Simulation summary

β-Ga2O3 (C2/m) with Zr on 2.5% of the Ga sites (9.5×10²⁰ cm⁻³), periodic array of neutral dopants, site beside 6 O, at the undoped r2SCAN lattice, no spin-orbit coupling; HSE06 on r2SCAN geometries (remark: not checked against measurements); E_F − E_C (undoped host with the same number of electrons in jellium) 1.071 eV
P63mc GaN containing 2.7×10²¹ cm⁻³ of O_N substitutional defects (6.25% of N sites), periodic array of neutral dopants, at the undoped r2SCAN lattice, no spin-orbit coupling; LAK on r2SCAN geometries (remark: not checked against measurements); E_F − E_C (undoped host with the same number of electrons in jellium) 1.865 eV
R3m-phase InGaZnO4 doped on the Ga site at Hf/(Hf + Ga) = 25 at.% (3.1×10²¹ Hf atoms/cm³), crystal with Ga and Zn in separate layers, periodic array of neutral dopants, at the undoped r2SCAN lattice, no spin-orbit coupling; TASK on r2SCAN geometries (remark: not checked against measurements); ε_F − ε_c for rigid undoped-host bands at matched electron concentration 1.899 eV; rigid-band density of states at the Fermi level of the undoped host at the same electron concentration 3.3e+21 per eV per cm³
Sn-doped InAs (F-43m, 6.6×10²⁰ cm⁻³, 3.7% of In sites substituted), periodic array of neutral dopants, at the undoped r2SCAN+rVV10 lattice, no spin-orbit coupling; HSE06 on r2SCAN geometries (remark: not checked against measurements; the Fermi level is uncertain; the sampled k-points may miss some valleys); E_F − E_C 1.427 eV
SiGe (F-43m) with P on 1.56% of the Si sites (3.7×10²⁰ cm⁻³), ordered alloy, periodic array of neutral dopants, at the undoped r2SCAN lattice, no spin-orbit coupling; HSE06 on r2SCAN geometries (remark: not checked against measurements); ε_F − ε_c for rigid undoped-host bands at matched electron concentration 0.155 eV; rigid-band density of states at the Fermi level of the undoped host at the same electron concentration 3.6e+21 per eV per cm³
GaN (space group P63mc) with 2.08% Sn occupancy of the Ga sites (9.2×10²⁰ Sn atoms per cm³), periodic array of neutral dopants, at the undoped r2SCAN lattice, no spin-orbit coupling; r2SCAN (remark: not checked against measurements); E_F − E_C 1.106 eV
P63mc ZnO containing 1.2×10²¹ cm⁻³ of In_Zn substitutional defects (2.78% of Zn sites), periodic array of neutral dopants, at the undoped r2SCAN lattice, no spin-orbit coupling; TASK on r2SCAN geometries (remark: not checked against measurements); E_F − E_C 1.104 eV
Te-doped GaAs (F-43m, 6.9×10²⁰ cm⁻³, 3.12% of As sites substituted), periodic array of neutral dopants, at the undoped r2SCAN lattice, no spin-orbit coupling; TASK on r2SCAN geometries (remark: not checked against measurements); ε_F − ε_c for rigid undoped-host bands at matched electron concentration 0.656 eV; rigid-band density of states at the Fermi level of the undoped host at the same electron concentration 3.4e+21 per eV per cm³